Q: What does r²SCAN+rVV10 give for the (100) surface of polar orthorhombic (Pmn21) HfO2 (with water at a chemical potential of -1.0 eV from a free molecule's energy at 0 K, lowest termination found) (remark: not checked against measurements)?
A: The surface energy is 2.21 J/m² and the water coverage is 0 H2O per nm².

Q: What does r²SCAN+rVV10 give for the monoclinic Hf0.5Zr0.5O2 (P21/c) (101) surface (bare, lowest termination found) (remark: not checked against measurements)?
A: The surface energy is 2.01 J/m².

Q: What does r²SCAN+rVV10 give for the (112) surface of tetragonal (P42/nmc) ZrO2 (indexed on the primitive cell, bare, lowest termination found) (remark: not checked against measurements)?
A: The surface energy is 1.91 J/m².